[DFT-HSE06] CaCuF6 (C2/m): theoretical smallest valence-to-conduction band separation at the same k-point = 1.99 eV